Calculated properties

## Sr4Te3 (R-3m, rhombohedral), (10-11) facet, slab thickness = 11.9 Å
DFT (LDA) results
vacuum work function: 3.08 eV